Calculated properties

C15 HfZn<sub>2</sub> (space group No. 227), V<sub>Zn</sub><sup>0</sup>, in the zinc-rich limit, using a cell of 24 atoms / GGA-PBEsol / formation enthalpy 1.84 eV
4H-silicon carbide, V<sub>C</sub><sup>0</sup> (site 1 of 2), in the carbon-rich limit, using a cell of 32 atoms / LAK (remark: doubtful: it includes the strain energy of another functional's geometry) / formation enthalpy 5.25 eV
PbCdTe<sub>2</sub> (space group No. 166), V<sub>Cd</sub><sup>0</sup>, supercell size: 28 atoms, reference: pure elements / AM05 (remark: doubtful: it includes the strain energy of another functional's geometry) / formation enthalpy 1.17 eV
SbVC<sub>2</sub> (space group No. 160), neutral vanadium-on-Sb antisite, supercell size: 28 atoms, reference: pure elements / GGA-PBEsol (remark: doubtful: it includes the strain energy of another functional's geometry) / formation enthalpy -0.84 eV
Ge<sub>2</sub>N<sub>2</sub>O (space group No. 8), V<sub>O</sub><sup>0</sup>, supercell size: 30 atoms, reference: pure elements / PW91 (remark: doubtful: it includes the strain energy of another functional's geometry) / formation enthalpy 2.89 eV
HfTi<sub>2</sub>N<sub>3</sub> (space group No. 139), V<sub>N</sub><sup>0</sup> (next to 1 Hf and 5 Ti), supercell size: 30 atoms, reference: pure elements / GGA-PBE (remark: doubtful: it includes the strain energy of another functional's geometry) / formation enthalpy 3.38 eV
Al<sub>3</sub>PAsSb (space group No. 156), V<sub>As</sub><sup>0</sup>, supercell size: 24 atoms, reference: pure elements / PBEsol+D3 (remark: doubtful: it includes the strain energy of another functional's geometry) / formation enthalpy 3.91 eV
MgAl<sub>2</sub> (space group No. 227), V<sub>Mg</sub><sup>0</sup>, in the magnesium-rich limit, using a cell of 48 atoms / GGA-PBE (remark: doubtful: it includes the strain energy of another functional's geometry) / formation enthalpy 1.25 eV
CoNi<sub>2</sub>TeO<sub>6</sub> (space group No. 146), Ni<sub>Te</sub><sup>0</sup>, supercell size: 40 atoms, reference: pure elements / GGA-PBE (remark: doubtful) / formation enthalpy -0.05 eV
Ge<sub>2</sub>Si (space group No. 6), O<sub>i</sub><sup>0</sup>, in the silicon-rich limit, using a cell of 24 atoms / SevenNet-l3i5 (machine-learned potential) / formation enthalpy -2.25 eV
MgZn2Te3 (space group Pmm2), neutral Mg vacancy, 24-atom cell, from the pure elements / GGA-PBEsol (remark: doubtful: it includes the strain energy of another functional's geometry) / formation enthalpy 3.59 eV
PtCuAl<sub>4</sub> (space group No. 97), V<sub>Al</sub><sup>0</sup>, supercell size: 24 atoms, reference: pure elements / SevenNet-0 (machine-learned potential) / formation enthalpy 0.73 eV
NbWS<sub>4</sub> (space group No. 187), V<sub>Nb</sub><sup>0</sup>, supercell size: 24 atoms, reference: pure elements / PBE+D3(BJ) / formation enthalpy 5.75 eV
ScGe2SbTe5 (space group P3m1), neutral Ge-on-Te antisite (next to 6 Ge), 36-atom cell, from the pure elements / PET-OMat-S (machine-learned potential) (remark: doubtful: it includes the strain energy of another functional's geometry) / formation enthalpy 1.33 eV
HfSiC2 (space group P63mc), neutral Si-on-C antisite (next to 3 Hf and 1 Si), 32-atom cell, from the pure elements / MACE-MPA-0 (machine-learned potential) (remark: doubtful: it relaxed to a cell whose proportions differ from the given one's by over 8%) / formation enthalpy 3.37 eV
In<sub>4</sub>GaAlN<sub>6</sub> (space group No. 156), Ga<sub>In</sub><sup>0</sup> (site 4 of 4), supercell size: 36 atoms, reference: pure elements / r²SCAN (remark: doubtful: it includes the strain energy of another functional's geometry) / formation enthalpy -1.47 eV
ZrGeTe<sub>4</sub> (space group No. 36), V<sub>Te</sub><sup>0</sup> (site 1 of 4), supercell size: 36 atoms, reference: pure elements / MACE-MPA-0 (machine-learned potential) / formation enthalpy 0.74 eV
hcp Zn (space group P63/mmc), neutral Zn vacancy, 36-atom cell, from the pure elements / SevenNet-0 (machine-learned potential) / formation enthalpy 0.34 eV [lab value: Zn (hcp, P63/mmc): vacancy formation energy = 0.52 eV]
Ni<sub>7</sub>Ag (space group No. 225), Ag<sub>Ni</sub><sup>0</sup> (next to 2 Ag and 10 Ni), in the nickel-rich limit, using a cell of 32 atoms / PET-OMat-S (machine-learned potential) / formation enthalpy -0.42 eV
ordered MgS<sub>0.5</sub>Se<sub>0.5</sub> (space group No. 8), V<sub>Se</sub><sup>0</sup> (site 2 of 3), supercell size: 36 atoms, reference: pure elements / revPBE+D3(BJ) (remark: doubtful: it includes the strain energy of another functional's geometry) / formation enthalpy 4.04 eV
lead(II) bromide (space group No. 186), V<sub>Br</sub><sup>0</sup> (site 1 of 2), in the bromine-rich limit, using a cell of 24 atoms / PET-OMat-S (machine-learned potential) (remark: doubtful: it includes the strain energy of another functional's geometry) / formation enthalpy 2.45 eV
SnSSe (space group No. 156), V<sub>Se</sub><sup>0</sup> (site 2 of 2), supercell size: 24 atoms, reference: pure elements / MACE-MPA-0+D3(BJ) (machine-learned potential) / formation enthalpy 1.38 eV
NaAlTe<sub>2</sub> (space group No. 38), Al<sub>Na</sub><sup>0</sup>, supercell size: 36 atoms, reference: pure elements / LDA (remark: doubtful: it includes the strain energy of another functional's geometry) / formation enthalpy 0.41 eV
loellingite iron diarsenide, H<sub>i</sub><sup>0</sup>, in the arsenic-rich limit, using a cell of 24 atoms / PET-OMat-S (machine-learned potential) / formation enthalpy 0.53 eV
ordered W<sub>0.5</sub>Mo<sub>0.5</sub>Si<sub>2</sub> (space group No. 65), V<sub>Si</sub><sup>0</sup> (next to 2 Mo, 5 Si and 3 W), supercell size: 36 atoms, reference: pure elements / PET-OMAD-S (machine-learned potential) / formation enthalpy 2.23 eV
WC-type NbN (space group P-6m2), neutral Nb vacancy, 54-atom cell, Nb-rich / MACE-MPA-0 (machine-learned potential) / formation enthalpy 2.38 eV
β-hafnium nitride chloride, F<sub>i</sub><sup>0</sup>, supercell size: 24 atoms, reference: pure elements / SevenNet-l3i5 (machine-learned potential) (remark: doubtful: it includes the strain energy of another functional's geometry) / formation enthalpy -0.84 eV
In<sub>3</sub>Ga<sub>2</sub>As<sub>3</sub>Sb<sub>2</sub> (space group No. 8), V<sub>In</sub><sup>0</sup> (next to 1 As and 3 Sb), supercell size: 30 atoms, reference: pure elements / r2SCAN+D4 (remark: doubtful: it includes the strain energy of another functional's geometry) / formation enthalpy 2.09 eV
ordered In<sub>0.625</sub>Al<sub>0.375</sub>N (space group No. 8), V<sub>In</sub><sup>0</sup> (site 3 of 5), supercell size: 32 atoms, reference: pure elements / GGA-PBEsol / formation enthalpy 6.29 eV
rock-salt lead(II) selenide, Se<sub>i</sub><sup>0</sup>, in the lead-rich limit, using a cell of 32 atoms / r²SCAN (remark: doubtful) / formation enthalpy 3.38 eV
Ta2Mo2AsP3 (space group Cm), neutral Ta vacancy (site 1 of 2), 24-atom cell, from the pure elements / r²SCAN / formation enthalpy 2.72 eV
ReO3-type aluminium fluoride, Li<sub>i</sub><sup>0</sup>, in the fluorine-rich limit, using a cell of 32 atoms / r²SCAN / formation enthalpy 2.77 eV